According to HSE06@PBE, a nanosheet of WMo₂Se₆ (space group #8) (1 layer) has a calculated band gap of 2.0 eV.
At the hybrid DFT (HSE06) level, the (100) surface plane of Mg₅Sb (space group #65) (6.6 Å film) shows a calculated band gap of 0.0 eV.
According to GW (G0W0@r²SCAN), In₃Al₂SbAs₄ (space group #8) has a calculated band gap of 1.0 eV.
At the hybrid DFT (HSE06) level, the (001) surface plane of LaPd₄Sn₆ (space group #121) (10.0 Å film) shows a calculated band gap of 0.0 eV.
According to hybrid DFT (HSE06), the (11-20) surface of SrIn2SnO6 (space group R-3) (11.1 Å film) has a calculated band gap of 3.3 eV.
According to HSEsol, the (110) surface plane of Ag₅Al₂ (space group #139) (4.3 Å film) has a calculated band gap of 0.0 eV.
At the DFT-PBEsol level, the (100) surface plane of CsCaBr₃ (space group #63) (8.6 Å film) shows a calculated band gap of 3.6 eV.
According to DFT-PBEsol, the (010) surface plane of Au₄Cu₂Zn₃ (space group #12) (5.7 Å film) has a calculated band gap of 0.0 eV.